When a neutral B interstitial defect in molybdenum monophosphide (P3m1, trigonal) (P-rich case, periodic cell with 36 atoms) is calculated with PET-OMat-S (machine-learned potential), the E_form is 2.4 eV. We ran MACE-MPA-0 (machine-learned potential) on a neutral O-site vacancy (site 2 of 3) in aluminum(III) oxide (R3m, rhombohedral) (O-rich case, periodic cell with 35 atoms) and found that its E_form is 7.4 eV. When the neutral Mg self-interstitial in C15 LaMg2 (Fd-3m, cubic) (La-rich case, periodic cell with 24 atoms) is calculated with PET-OMat-S (machine-learned potential), the E_form is 1.6 eV. We ran MACE-MPA-0 (machine-learned potential) on a neutral O-site vacancy (6-fold site) in O6Sr2TiZr (I4/m, tetragonal) (30-atom host supercell, chemical potentials taken from the elemental phases) and found that its E_form is 5.7 eV. When a neutral N vacancy (next to 3 Ge and 1 Si) in Ge5SiN8 (F-43m) (28-atom cell, from the pure elements) is calculated with DFT (PBEsol), the E_form is 3.4 eV. When a neutral S vacancy in galena (PbS) (Fm-3m) (54-atom cell, S-rich) is calculated with DFT (LDA), the E_form is 2.3 eV. We ran PBE+D3 on a neutral N-site vacancy in AlAsGaN (R3m, rhombohedral) (28-atom host supercell, chemical potentials taken from the elemental phases) (remark: doubtful: it includes the strain energy of another functional's geometry) and found that its E_form is 0.5 eV. We ran PET-OMat-S (machine-learned potential) on a neutral Sn antisite on the Ag site (site 1 of 3) in Ag3Cu3Sn2 (Pm, monoclinic) (32-atom host supercell, chemical potentials taken from the elemental phases) and found that its E_form is 0.6 eV. When a neutral Lu antisite on the Y site (site 3 of 3) in La2LuO9Y3 (Cm, monoclinic) (30-atom host supercell, chemical potentials taken from the elemental phases) is calculated with PET-OMat-S (machine-learned potential), the E_form is -0.2 eV. When a neutral W antisite on the Te site (site 4 of 4) in MoSe4Te4W3 (Pm, monoclinic) (24-atom host supercell, chemical potentials taken from the elemental phases) is calculated with DFT (PBEsol) (remark: doubtful: it includes the strain energy of another functional's geometry), the E_form is 4.0 eV. We ran DFT (r2SCAN) on a neutral W antisite on the Ir site in IrO6W (P4/mmm, tetragonal) (32-atom host supercell, chemical potentials taken from the elemental phases) (remark: doubtful) and found that its E_form is -7.1 eV. When a neutral W-site vacancy (next to 5 S and 1 Se) in a sheet of MoS5SeW2 (27-atom host supercell, chemical potentials taken from the elemental phases) is calculated with r²SCAN+D3(BJ), the E_form is 6.7 eV. We ran DFT (PBEsol) on a neutral As-site vacancy in AsIn4Sb3 (P-43m, cubic) (32-atom host supercell, chemical potentials taken from the elemental phases) (remark: doubtful) and found that its E_form is 2.5 eV. When a neutral O vacancy (site 1 of 3) in CrO3 (Ama2) (32-atom cell, O-rich) is calculated with DFT (LDA) (remark: doubtful: it includes the strain energy of another functional's geometry), the E_form is 1.6 eV. We ran optB88-vdW on a neutral Y-site vacancy in GaInN4ScY (P2/m, monoclinic) (32-atom host supercell, chemical potentials taken from the elemental phases) (remark: doubtful: it includes the strain energy of another functional's geometry) and found that its E_form is 7.9 eV. When the neutral Ge self-interstitial in GeMgNSb (P3m1, trigonal) (36-atom host supercell, chemical potentials taken from the elemental phases) is calculated with DFT (r2SCAN), the E_form is 1.4 eV. When a neutral lattice vacancy in palladium (I4/mmm, tetragonal) ((001) biaxial strain ε = +1%, 27-atom cell, relative to the pure elements) is calculated with DFT (r2SCAN), the E_form is 1.3 eV. As measured, Pd (fcc, Fm-3m) has a vacancy formation energy of 1.85 eV. We ran MACE-MPA-0 (machine-learned potential) on a neutral O vacancy (site 1 of 3) in GeSi3O8 (Cmmm) (24-atom cell, from the pure elements) and found that its E_form is 5.8 eV. We ran DFT (LDA) on the neutral Si self-interstitial in zinc silicon nitride (P3m1, trigonal) (36-atom supercell, -0.75% in-plane biaxial strain, (0001)-oriented in the ordered crystal's frame, pure-element reservoirs) (remark: doubtful: it includes the strain energy of another functional's geometry) and found that its E_form is 3.5 eV. When a neutral Sn antisite on the Ge site in Ge2O8SiSn (C2/m, monoclinic) (36-atom host supercell, chemical potentials taken from the elemental phases) is calculated with DFT (LDA), the E_form is 0.6 eV. We ran DFT (PBEsol) on a neutral C-site vacancy in C4CdN4S4Zn (I-4, tetragonal) (28-atom host supercell, chemical potentials taken from the elemental phases) and found that its E_form is 1.9 eV. When a neutral Mo vacancy (next to 4 S and 2 Se) in Mo2SSe3 (Imm2) (24-atom cell, from the pure elements) is calculated with PET-OMat-S+D3(BJ) (machine-learned potential), the E_form is 5.9 eV. We ran revTPSS on a neutral Te antisite on the S site (site 3 of 3) in MoS3TeV (P3m1, trigonal) (24-atom host supercell, chemical potentials taken from the elemental phases) (remark: doubtful: it includes the strain energy of another functional's geometry) and found that its E_form is 0.9 eV. When a neutral S interstitial in Mo2S3Se (P3m1) (24-atom cell, from the pure elements) is calculated with LAK (remark: doubtful: it includes the strain energy of another functional's geometry), the E_form is 4.2 eV. When a neutral Ga-site vacancy (site 2 of 5) in As4Ga5InP2 (P3m1, trigonal) (36-atom host supercell, chemical potentials taken from the elemental phases) is calculated with WC (remark: doubtful: it includes the strain energy of another functional's geometry), the E_form is 3.0 eV. We ran SevenNet-0+D3(BJ) (machine-learned potential) on a neutral Ga-site vacancy in AlGaP2 (P-4m2, tetragonal) (32-atom host supercell, chemical potentials taken from the elemental phases) and found that its E_form is 2.9 eV. We ran DFT (LDA) on a neutral Se vacancy (site 2 of 3) in Mo4S3Se3Te2 (Pm) (24-atom cell, from the pure elements) (remark: doubtful: it includes the strain energy of another functional's geometry) and found that its E_form is 3.3 eV. When a neutral As-site vacancy (next to 2 Ga and 2 In) in As4Ga3In (Amm2, orthorhombic) (32-atom host supercell, chemical potentials taken from the elemental phases) is calculated with DFT (LDA) (remark: doubtful: it includes the strain energy of another functional's geometry), the E_form is 2.3 eV. When a neutral Li interstitial in CuIn2O4 (I41/amd) (28-atom cell, from the pure elements) is calculated with DFT (r2SCAN) (remark: doubtful: it includes the strain energy of another functional's geometry), the E_form is -2.9 eV. When a neutral Sn antisite on the Ca site in Ca2Ge2Sn (P4/mbm, tetragonal) (30-atom host supercell, chemical potentials taken from the elemental phases) is calculated with SevenNet-l3i5 (machine-learned potential), the E_form is 1.8 eV. When a neutral Ga antisite on the Al site (site 1 of 3) in AlGaN2 (P3m1, trigonal) (48-atom host supercell, chemical potentials taken from the elemental phases) is calculated with DFT (PBE), the E_form is 1.9 eV. When a neutral Se-site vacancy (next to 3 V) in NbSe4V (P-6m2, hexagonal) (24-atom host supercell, chemical potentials taken from the elemental phases) is calculated with MACE-MPA-0 (machine-learned potential) (remark: doubtful: it includes the strain energy of another functional's geometry), the E_form is 1.6 eV.